Simulation summary

r²SCAN+rVV10 gives the ligand transfer F* + Hacac → acac* + HF, which hands acac to the added Ga atom (originally bonded to 6 F) on GaF3(01-12) slab with one more GaF3 unit (A = 2.01 nm² per surface cell) a Bader charge on the reacting Ga atom in the transition state of 2.16 e, a Bader charge on the reacting F atom in the transition state of -0.72 e and a Bader charge on the reacting H atom in the transition state of 0.68 e. r²SCAN+rVV10 predicts that the etch step CH2F2(g) → CH2F (on 1 As) + F (on 1 Ga) (CH2F2 breaking its C-F bond) on unpassivated In0.5Ga0.5As(110) surface (1.46 nm² slab model) (remark: the alloy is an ordered stand-in; charges from the smooth valence density) has a Bader charge on the reacting Ga in the TS of 0.93 e, a Bader charge on the reacting C in the TS of 0.76 e and a Bader charge on the reacting F in the TS of -0.68 e. r²SCAN+rVV10 gives the reaction CH3* + H* → CH4(g) (recombinative desorption) at two top atoms that face each other across a trough (Ga-CH3 and As-H) on otherwise clean (110)-oriented GaAs surface (lateral cell area of 1.35 nm²) a Bader charge on the reacting Ga atom in the transition state of 0.83 e, a Bader charge on the reacting As atom in the transition state of -0.62 e, a Bader charge on the reacting H atom in the transition state of 0.14 e and a Bader charge on the reacting C atom in the transition state of -0.46 e.